| Compound | Symmetry | Method | Formation energy from the elements [eV/atom] |
|---|---|---|---|
| cubic InPdBa | P213 | DFT (PBE) | -0.58 |
| tetragonal Mg2Na2KH7 | I4/mmm | rev-vdW-DF2 | -0.28 |